Calculated properties

[r2SCAN on HSE06 geometries] wurtzite AlN (P63mc), P on Al's site, charge -3, spin 1/2, about C1 symmetry, nucleus: Al with 4 N at 1.86 to 1.96 Å and 1 P at 2.43 Å, 2.43 Å from the atom with the most spin (remark: this charge is never the stable one): ²⁷Al quadrupolar coupling constant = -5.25 MHz, spin density integrated over the atom's Voronoi cell = 0.080 electrons
[HSE06] α-Al2O3 (R-3c), Fe on Al's site, charge +2, spin 3/2, about C3 symmetry, nucleus: Al with 6 O at 1.82 to 2.03 Å, 2.84 Å from the atom with the most spin, mean of 3 alike: ²⁷Al quadrupolar coupling constant = -2.98 MHz, η_EFG = 0.38, spin density integrated over the atom's Voronoi cell = 0.003 electrons, site-projected net spin of s character (PAW sphere) = 0.001 electrons, net p-electron spin within the atom's projector augmented-wave sphere = 0.002 electrons